DFT results

formula	space group	system	theory	remark	result
TiPd2CoSi4	Pm	-	OFR2	-	density of states within about 0.2 eV of the Fermi level 0.432 states/eV per atom
orthorhombic MoTa4Zr	Amm2, #38	+3% equibiaxial strain in (010), other strain components zero	r2SCAN meta-GGA	-	density of states within about 0.2 eV of the Fermi level 1.301 states/eV per atom; energy relative to the unstrained cell 36.82 meV/atom; mean in-plane stress, positive in tension 10.09 GPa
tetragonal CoMnGe	I4mm, #107	-	HISS	doubtful: it relaxed to a cell whose proportions differ from the given one's by over 8%	density of states within about 0.2 eV of the Fermi level 0.115 states/eV per atom; spin polarisation near the Fermi level 84.42 %; shear modulus (Hill average) 51.81 GPa; Young's modulus (Hill average) 133.4 GPa; elastic constant C11 172.8 GPa; elastic constant C12 75.48 GPa
trigonal Sn2WS4Se2	P3m1, #156	same cell size and shape as WV2S4Se2	r2SCAN+D3(BJ)	-	density of states within about 0.2 eV of the Fermi level 0.128 states/eV per atom
TaVGe	Imma	-1.6% uniaxial strain along [100]	r2SCAN meta-GGA	-	density of states within about 0.2 eV of the Fermi level 0.654 states/eV per atom; energy relative to the unstrained cell 3.146 meV/atom; uniaxial stress, positive in tension -4.064 GPa
α′-Ag3In	Pm-3m	+3.6% uniaxial strain along [111], other dimensions held	r2SCAN meta-GGA	-	density of states within about 0.2 eV of the Fermi level 0.294 states/eV per atom; mean Fermi velocity 12.68 10⁵ m/s; energy relative to the unstrained cell 9.507 meV/atom; uniaxial stress, positive in tension 4.204 GPa
tetragonal In6Co	P4/mmm, #123	+1% [100] uniaxial strain	HISS	-	density of states within about 0.2 eV of the Fermi level 0.447 states/eV per atom; energy relative to the unstrained cell 0.454 meV/atom; uniaxial stress, positive in tension 0.667 GPa
orthorhombic Mo2Re2TaTi	Imm2, #44	-	DFT (PBEsol)	-	density of states within about 0.2 eV of the Fermi level 1.120 states/eV per atom
tetragonal Ga2Ir2La	I4/mmm, #139	-	HSE06 hybrid DFT	-	density of states within about 0.2 eV of the Fermi level 0.365 states/eV per atom; shear modulus (Hill average) 65.91 GPa; Young's modulus (Hill average) 168.4 GPa; elastic constant C11 226.6 GPa; elastic constant C12 92.49 GPa; elastic constant C13 79.20 GPa
IrCu2Ni	I4/mmm	-2.4% biaxial strain in the (100) plane	DFT (PBEsol)	-	density of states within about 0.2 eV of the Fermi level 1.499 states/eV per atom; mean Fermi velocity 1.885 10⁵ m/s; spin polarisation near the Fermi level -31.70 %; largest spin moment on one atom 0.358 μB; energy relative to the unstrained cell 7.407 meV/atom; mean in-plane stress, positive in tension -4.557 GPa
tetragonal V7Ta	I4/mmm, #139	strained +1.5% in shear between [001] and [100]	HSE12s+SOC	-	density of states within about 0.2 eV of the Fermi level 1.367 states/eV per atom
NbRh3	P63/mmc	-	rVV10	-	density of states within about 0.2 eV of the Fermi level 0.726 states/eV per atom
tetragonal Cu2PtIr3	P4mm, #99	-	BEEF-vdW	-	density of states within about 0.2 eV of the Fermi level 1.088 states/eV per atom
orthorhombic Ni4PtPd2Fe	Pmmm, #47	-	v2-sregTM	-	density of states within about 0.2 eV of the Fermi level 1.041 states/eV per atom; spin polarisation near the Fermi level -66.47 %; largest spin moment on one atom 3.076 μB
trigonal PbGeSi	P-3m1, #164	biaxial ε_∥ = -1.2%, (0001) plane	r2SCAN meta-GGA	-	density of states within about 0.2 eV of the Fermi level 0.409 states/eV per atom; mean in-plane stress, positive in tension 0.568 GPa
tetragonal Au4W	I4/mmm, #139	-	rMS-RPBEl	doubtful	density of states within about 0.2 eV of the Fermi level 0.509 states/eV per atom